Calculated properties

tetragonal Ag2 Be1 Ge1 Se4 (I-4) | DFT-HSE06 | theoretical direct band gap: 1.735 eV | directionally averaged hole effective mass (harmonic mean): 0.376 m0
InGa2Al2P5 (Imm2) | r2SCAN+D3(BJ)-ATM | theoretical direct band gap: 1.724 eV
In2GaAlN4 (P3m1) | M06-SX | theoretical direct band gap: 1.815 eV
β-MoSi$_2$ | WC (remark: doubtful: the gap is so narrow that the bands may be crossed or inverted) | theoretical direct band gap: 0.527 eV